Crystal & Symmetry & System & Theory & Result & measured \\
\hline
Mn$_{2}$Cu$_{3}$Sr$_{3}$O$_{4}$S$_{3}$ & P2 & - & r²SCAN+U & volumetric mass density 5.09 g cm⁻³; decomposition energy ΔE$_{d}$ (compound minus competing phases) 72 meV/atom; total density of states (TDOS) at E$_{F}$ 0.10 per eV per atom & - \\
Li2ScMg15Ge9 & F222 & - & r2SCAN & volumetric mass density 3.09 g cm⁻³; decomposition energy ΔE$_{d}$ (compound minus competing phases) 27 meV/atom; atomisation energy per atom 2.88 eV/atom; total density of states (TDOS) at E$_{F}$ 0.27 per eV per atom & - \\
Rh3S8 & R-3 & - & r2SCAN & volumetric mass density 5.11 g cm⁻³; decomposition energy ΔE$_{d}$ (compound minus competing phases) -27 meV/atom; atomisation energy per atom 4.12 eV/atom; total density of states (TDOS) at E$_{F}$ 0.41 per eV per atom & - \\
Rh$_{2}$FeAl intermetallic & Fm$\bar{3}$m & - & r2SCAN & volumetric mass density 8.99 g cm⁻³; decomposition energy ΔE$_{d}$ (compound minus competing phases) -10 meV/atom; atomisation energy per atom 5.51 eV/atom; total density of states (TDOS) at E$_{F}$ 0.95 per eV per atom & - \\
SnGe8S12 & P312 & - & r2SCAN & volumetric mass density 3.18 g cm⁻³; atomisation energy per atom 3.59 eV/atom & - \\
Ba$_{8}$Pt$_{3}$Bi$_{3}$ intermetallic & R3 & - & r²SCAN+rVV10 & volumetric mass density 7.41 g cm⁻³; decomposition energy ΔE$_{d}$ (compound minus competing phases) 94 meV/atom; atomisation energy per atom 4.06 eV/atom; total density of states (TDOS) at E$_{F}$ 0.62 per eV per atom & - \\
CoNi$_{8}$ intermetallic & I4/mmm & - & r2SCAN & volumetric mass density 9.27 g cm⁻³; decomposition energy ΔE$_{d}$ (compound minus competing phases) -1 meV/atom; atomisation energy per atom 4.67 eV/atom; total density of states (TDOS) at E$_{F}$ 0.82 per eV per atom & - \\
Na6Pt2O & Fm-3m & - & r2SCAN & volumetric mass density 4.93 g cm⁻³; decomposition energy ΔE$_{d}$ (compound minus competing phases) 222 meV/atom; atomisation energy per atom 2.67 eV/atom & - \\
KBiO$_{3}$ (potassium bismuthate) & C2/m & no spin & r²SCAN+rVV10 & volumetric mass density 5.67 g cm⁻³; atomisation energy per atom 3.66 eV/atom & - \\
K2BeTiO4 & I-4 & - & r²SCAN+rVV10 & volumetric mass density 2.98 g cm⁻³; atomisation energy per atom 5.48 eV/atom & - \\
cesium lanthanum bismuth telluride Cs$_{5}$LaBi$_{4}$Te$_{10}$ & Cmcm & - & r²SCAN+rVV10 & volumetric mass density 5.93 g cm⁻³; decomposition energy ΔE$_{d}$ (compound minus competing phases) 3 meV/atom; atomisation energy per atom 3.11 eV/atom & - \\
Ba4Fe2Hf2O11 & P4/mmm & - & r2SCAN & volumetric mass density 7.18 g cm⁻³; atomisation energy per atom 6.23 eV/atom & - \\
Ga$_{4}$Sb$_{3}$S$_{4}$ & P312 & - & r²SCAN+D4 & volumetric mass density 4.28 g cm⁻³; decomposition energy ΔE$_{d}$ (compound minus competing phases) 35 meV/atom & - \\
Bi$_{2}$O$_{3}$ (bismuth sesquioxide) & Pa$\bar{3}$ & - & r2SCAN & volumetric mass density 8.50 g cm⁻³ & Bi2O3 (P21/c): density = 9.33 g/cm³ (296.45 K) \\
actinium nickel carbide AcNiC$_{2}$ & P4/nmm & - & r2SCAN & volumetric mass density 8.90 g cm⁻³; decomposition energy ΔE$_{d}$ (compound minus competing phases) 257 meV/atom; atomisation energy per atom 5.83 eV/atom; total density of states (TDOS) at E$_{F}$ 0.31 per eV per atom & - \\
calcium scandium germanide Ca$_{2}$Sc$_{3}$Ge$_{3}$ & P6$_{3}$/mcm & - & r2SCAN & volumetric mass density 3.92 g cm⁻³; decomposition energy ΔE$_{d}$ (compound minus competing phases) 122 meV/atom; atomisation energy per atom 4.22 eV/atom; total density of states (TDOS) at E$_{F}$ 0.15 per eV per atom & - \\
Nb49Ge23 & Pm & - & r2SCAN & volumetric mass density 8.34 g cm⁻³; decomposition energy ΔE$_{d}$ (compound minus competing phases) 31 meV/atom; atomisation energy per atom 6.08 eV/atom; total density of states (TDOS) at E$_{F}$ 0.42 per eV per atom & - \\
Al$_{4}$Nb$_{4}$Si$_{2}$C$_{9}$ & P$\bar{3}$m1 & - & PBEsol & volumetric mass density 5.12 g cm⁻³; decomposition energy ΔE$_{d}$ (compound minus competing phases) 63 meV/atom; total density of states (TDOS) at E$_{F}$ 0.16 per eV per atom & - \\
thallium zirconium nitride TlZr$_{3}$N$_{5}$ & Cmcm & - & r2SCAN & volumetric mass density 7.72 g cm⁻³; atomisation energy per atom 5.90 eV/atom & - \\
barium niobium oxide BaNb$_{2}$O$_{4}$ & P6$_{3}$/mmc & - & r2SCAN & volumetric mass density 6.39 g cm⁻³; decomposition energy ΔE$_{d}$ (compound minus competing phases) 105 meV/atom; atomisation energy per atom 6.54 eV/atom & - \\
magnesium titanium boride MgTi$_{2}$B$_{6}$ & P6/mmm & - & r2SCAN & volumetric mass density 3.85 g cm⁻³; decomposition energy ΔE$_{d}$ (compound minus competing phases) 10 meV/atom; atomisation energy per atom 6.14 eV/atom; total density of states (TDOS) at E$_{F}$ 0.09 per eV per atom & - \\
Pb3UO6 & C2/c & - & r2SCAN & volumetric mass density 8.84 g cm⁻³; decomposition energy ΔE$_{d}$ (compound minus competing phases) 29 meV/atom; atomisation energy per atom 5.19 eV/atom & - \\
magnesium hafnium titanium nitride MgHf$_{2}$TiN$_{4}$ & P4/mmm & - & OFR2 & volumetric mass density 9.42 g cm⁻³; total density of states (TDOS) at E$_{F}$ 0.21 per eV per atom & - \\
15R-zinc monosulfide & R3m & - & r2SCAN & volumetric mass density 4.13 g cm⁻³; decomposition energy ΔE$_{d}$ (compound minus competing phases) -597 meV/atom; atomisation energy per atom 3.19 eV/atom & ZnS (phase not stated): cohesive energy = 3.16 eV per atom; ZnS (wurtzite 2H, P63mc): density = 4.09 g/cm³ (X-ray density) \\
Hf$_{3}$C$_{2}$Te & P6$_{3}$/mmc & - & r2SCAN & volumetric mass density 12.06 g cm⁻³; decomposition energy ΔE$_{d}$ (compound minus competing phases) 44 meV/atom; atomisation energy per atom 7.07 eV/atom; total density of states (TDOS) at E$_{F}$ 0.16 per eV per atom & - \\
copper gold telluride Cu$_{5}$Au$_{3}$Te & P4/nmm & - & r2SCAN & volumetric mass density 12.44 g cm⁻³; decomposition energy ΔE$_{d}$ (compound minus competing phases) 32 meV/atom; atomisation energy per atom 3.59 eV/atom; total density of states (TDOS) at E$_{F}$ 0.26 per eV per atom & - \\
lutetium chromium oxide Lu$_{2}$Cr$_{3}$O$_{12}$ & Fddd & - & r2SCAN & volumetric mass density 5.11 g cm⁻³; decomposition energy ΔE$_{d}$ (compound minus competing phases) 15 meV/atom; atomisation energy per atom 5.57 eV/atom & - \\
Ir$_{2}$Rh$_{2}$Si$_{3}$As & P2$_{1}$/c & - & r2SCAN & volumetric mass density 10.68 g cm⁻³; decomposition energy ΔE$_{d}$ (compound minus competing phases) 62 meV/atom; atomisation energy per atom 5.94 eV/atom; total density of states (TDOS) at E$_{F}$ 0.30 per eV per atom & - \\
GaS (gallium monosulfide) & C2/m & - & r2SCAN & volumetric mass density 3.67 g cm⁻³; decomposition energy ΔE$_{d}$ (compound minus competing phases) 34 meV/atom; atomisation energy per atom 3.64 eV/atom & GaS (hexagonal, P63/mmc): density = 3.75 g/cm³ \\
titanium tantalum tungsten oxide Ti$_{3}$Ta$_{2}$WO$_{14}$ & P2$_{1}$/m & - & r²SCAN+rVV10 & volumetric mass density 6.16 g cm⁻³; decomposition energy ΔE$_{d}$ (compound minus competing phases) 35 meV/atom; atomisation energy per atom 7.03 eV/atom & - \\
beryllium molybdenum nitride BeMoN$_{2}$ & P6$_{3}$mc & - & r2SCAN & volumetric mass density 6.28 g cm⁻³; atomisation energy per atom 5.67 eV/atom & - \\
Y$_{6}$Sr$_{4}$Si$_{6}$O$_{25}$ & P$\bar{6}$ & - & r2SCAN & volumetric mass density 4.41 g cm⁻³; decomposition energy ΔE$_{d}$ (compound minus competing phases) 25 meV/atom; atomisation energy per atom 6.67 eV/atom & - \\